Simulation summary

YRhSi [Pnma], (001) surface, ending in Y over Si; r²SCAN; surface energy: 1.71 J/m^2